## S₈Sn₃Zr (space group R3̄m)
GAM results
formation energy per atom: -0.41 eV per atom

## Y2In2BN5 (space group R-3m)
PET-OMAD-S (machine-learned potential) results
cell volume per atom: 11.7 Å3/atom

## WPt2 (space group Immm), -1.5% uniaxial strain along [100]
r2SCAN+SOC results
density of states N(E) averaged over approximately EF ± 0.2 eV: 0.525 states/eV per atom
average vF: 5.684 10⁵ m/s
strain-induced change in total energy: 4.399 meV atom⁻¹
σ_uniaxial (tensile > 0): -6.481 GPa

## Ba2Au (space group P-3m1)
MS0 results
cell volume per atom: 50.7 Å3/atom